Ag₃Sc₂YS₆ (P31m, No. 157); DFT (PBEsol); bulk modulus B_0: 75 GPa
(112̄0)-oriented KBS₂ surface (R3̄c, No. 167), 7.8-Å-thick slab; r2SCAN meta-GGA; ionisation energy: 4.42 eV